Calculated properties

| formula | case | theory | remark | O K-edge onset energy (σ = 0.25 Mb) [eV] | normalized first moment of the O K-edge XAS spectrum over 528–548 eV [eV] | O K-edge absorption peak energy (single peak) [eV] |
|---|---|---|---|---|---|---|
| amorphous InGaZnO4 | O atom (neighbours Ga at 1.85 Å (which has 4 O), In at 2.10 Å (5 O), In at 2.14 Å (5 O)), defect-free, quenched sample 4, 1 eV broadening, energy scale calibrated to ZnO's measured peak | r2SCAN with half a core hole | such values missed their lab check; a learned potential made the glass | 532.02 | 538.50 | 536.0 |